Computed values

Formula & Symmetry & Case & Theory & Remark & Result \\
\hline
RhPtPd2Ga2 & Pmc2_1, no. 26 & - & LDA & doubtful: it includes the strain energy of another functional's geometry & formation energy per atom -0.57 eV per atom \\
SrPtZn & Pnma, no. 62 & Cd atom occupying a Zn lattice site, 25% Cd doping & HSE06 & - & DOS within ~0.4 eV of EF 0.297 states/eV per atom \\
HfFePtAl(110) surface & F-43m, no. 216 & film 4.4 angstroms in thickness & mBEEF & doubtful & electron spin polarization in an energy window around EF -19.28 % \\
ScZrIn & P6_3/mmc, no. 194 & - & HSE06 & doubtful: it includes the strain energy of another functional's geometry & formation energy per atom -0.36 eV per atom \\
Sc2S3 & P-3m1, no. 164 & 2D form, 2 ML & LDA & - & mh* (harmonic average over directions) 0.998 m₀ \\
SrZnIn2Sn & I4mm, no. 107 & - & PET-OMat-S (machine-learned potential) & - & shear modulus (VRH average) 11.05 GPa; polycrystalline Young's modulus (Hill) 30.19 GPa; C11 43.62 GPa; C12 33.53 GPa; C13 31.37 GPa; C33 60.85 GPa \\
BaLaNiBiO6 & Cm & neutral O vacancy (site 2 of 4), 30-atom cell & HISS & - & calculated energy gap between occupied and unoccupied states 1.089 eV \\
CaLa3Ti4O12 & Pm, no. 6 & S atom occupying an O lattice site (site 7 of 8), 1 of 24 replaced & PBEsol & - & DOS within ~0.4 eV of EF 0.385 states/eV per atom \\
Ag2CdZn3Ga2S8 & P1, no. 1 & Cl atom occupying a S lattice site (site 2 of 8), 1 of 16 replaced & LDA & - & net spin magnetic moment per cell 0.926 μB; largest local spin magnetic moment μ_spin 0.445 μB \\
SiSnBi & Cm, no. 8 & - & PBEsol & - & mean atomic volume 24.5 Å³/atom \\
CuAl5(101) surface & P4/mmm, no. 123 & film 13.6 angstroms in thickness & LDA & doubtful: it includes the strain energy of another functional's geometry & γ_surf 1.17 J/m2 \\
Ag8Cu & P-1 & - & r2SCAN+SOC & - & DOS within ~0.2 eV of EF 0.245 states/eV per atom \\